First-principles data

Task: estimate the PBEsol result for a (100) slab of Co2 Er1 Ge2 [I4/mmm] (7.8 Å slab) (remark: doubtful).
Answer: average DOS within approximately ±0.2 eV of the Fermi level 1.963 states/eV per atom